Calculated properties

According to hybrid DFT (HSE06), the Mg-La-Li-Ag compound Mg₆La₄LiAg in Fmm2, orthorhombic has a volume of 27.6 Å³/atom.

According to r2SCAN+rVV10, CsCl-type MnPd (+2% biaxial strain parallel to (110)) (remark: not the ground state) has a density of states within about 0.2 eV of the Fermi level of 0.497 states/eV per atom, a spin polarisation near the Fermi level of -42.68 % and a largest spin moment on one atom of 4.256 μB. Measurements on unstrained MnPd (CuAuI type, P4/mmm) find an ordered moment of 4.4 μB (for Mn, 298 K, neutron diffraction).

At the WC level, the Ta-Ni-Al compound TaNiAl in P6̄m2, hexagonal (remark: doubtful: it includes the strain energy of another functional's geometry) shows an energy of formation of -0.30 eV/atom.

According to mTASK, Sn4SSe2Te in R3m (on the lattice of Pb4SSe2Te) has a calculated band gap of 0.80 eV.

According to DFT (r2SCAN), Ca₂CdZn₃Se₆ (calcium cadmium zinc selenide) in P3m1, trigonal has a mean electronic relative permittivity of 5.417 and a long-wavelength refractive index (mean over directions) of 2.327.

At the DFT (r2SCAN) level, Re₆AlGe (rhenium aluminum germanide) in Pm3̄, cubic shows a density of 17.31 g/cm³, a mean distance to the nearest neighbour of 2.510 Å, a lattice constant a of 4.887 Å and a mean distance from the Re site to its 14 nearest neighbours of 2.840 Å.

According to hybrid DFT (HSE06), chalcopyrite ZnSnP₂ has a volume of 22.8 Å³/atom.

At the PET-OMAD-S (machine-learned potential) level, the Cu-Ga compound Cu₃Ga₂ in C2/m, monoclinic shows a shear modulus (Hill average) of 26.61 GPa, a Young's modulus (Hill average) of 74.09 GPa, a Poisson's ratio (Hill average) of 0.392, a longitudinal speed of sound in a polycrystal of 4.166 km/s, a transverse speed of sound in a polycrystal of 1.755 km/s and an elastic Debye temperature of 253.3 K.